1. amorphous SiO2 with 4.1 OH per nm², tris(dimethylamino)(methyl)silane adsorbed, 1.45 nm² cell: transition-state theory on rev-vdW-DF2//r²SCAN+rVV10 (remark: not checked against measurements; one patch of a glass that a learned potential made; the slab has a lower form) Arrhenius activation energy of molecular desorption (250 °C) 1.09 eV, log10 of the rate constant of molecular desorption in s⁻¹ (150 °C) 7.4, log10 of the rate constant of molecular desorption in s⁻¹ (250 °C) 9.9, log10 of the rate constant of molecular desorption in s⁻¹ (350 °C) 11.6, log10 of the rate constant of molecular desorption in s⁻¹ (450 °C) 12.8
2. amorphous Ta2O5 with 4.7 OH per nm², H2 adsorbed on a full inhibitor layer of butanethiol (bound by BuSH + OH* → C4H9S* + H2O; 3.1 per nm²), 1.27 nm² cell: rev-vdW-DF2//r²SCAN+rVV10 (remark: r2SCAN+rVV10 missed its lab check on layers' densities and losses; one patch of a glass that a learned potential made; the slab has a lower form) molecular adsorption energy (negative if bound) -0.04 eV
3. CH3N(CH2)CHCN(CH3)CH3 adsorbed on Co(0001): optB88-vdW//rev-vdW-DF2 (remark: the same calculation in rev-vdW-DF2 missed its lab check) formation energy (against CH4(g), NH3(g) and H2(g)) 5.55 eV
4. a-InGaZnO (In:Ga:Zn = 5:1:6), interstitial H (charge -1; with two electrons trapped on metals): r²SCAN (remark: not checked against measurements; a learned potential made the glass; without the cell's charged background, about 0.2 eV higher per unit of positive charge; with the core hole its sign may differ; most sites may ionize in a larger cell; some sites aren't minima in HSE06; most sites include a lasting rearrangement of the glass; most sites are probably less stable than at charge +1) initial-state O 1s binding-energy shift (averaged over the O other than a hydroxyl's within 4 Å of the defect, relative to the same atoms without it, mean over 16 sites) -0.06 eV, initial-state O 1s binding-energy shift (averaged over the O other than a hydroxyl's within 4 Å of the defect, relative to the same atoms without it, lowest of 16 sites) -0.18 eV, initial-state O 1s binding-energy shift (averaged over the O other than a hydroxyl's within 4 Å of the defect, relative to the same atoms without it, highest of 16 sites) 0.10 eV
5. IGZO (space group R3m, #160), hafnium-for-gallium substitution, orientationally averaged, ordered configuration, 1×10²⁰ cm⁻³ defects in the +1 charge state, without scattering by free carriers: PBEsol (partly with r²SCAN force constants) + T-matrix and Boltzmann transport (remark: the same calculation in r2SCAN missed its lab check on dopants that give free carriers; the defect's scattering is probably a little low; the real, disordered material conducts heat much less well; probably a little high, from the phonon mesh) reduction of the lattice thermal conductivity at 300 K 15 %, added thermal resistivity at 300 K 7.4 m K/kW
6. bare Cu(111), S atom (in C2H5S; bonded to C, and to 2 Cu of the surface) of the adsorbed product of the step EtSH → SEt* + H* (EtSH dissociates at a bond to H), coverage 1.14 per nm²: PBEsol ΔSCF on r²SCAN+rVV10 geometries (remark: its lab check passed, but had no case like this; the product may have lower forms) core-level S 2p3/2 binding energy (from the Fermi level, calibrated to one measured line) 161.78 eV
7. fluorinated MgO(111), with 13.1 bridging F per nm², Cl atom (bonded to Al; one of 3 alike) of intact adsorbed AlCl3, coverage 1.09 per nm²: r²SCAN+rVV10 bond length Cl-Al 2.09 Å, height above the adsorbate-free surface's top heavy atom 2.7 Å
8. dissociative attachment process e + CF$_{3}$OO → O⁻ + CF$_{3}$O in the gas phase, parent molecule: trifluoromethylperoxyl radical: PBE0-D3(BJ)//ωB97X-D3(BJ) (remark: not checked against measurements) thermochemical threshold energy at 0 K 1.25 eV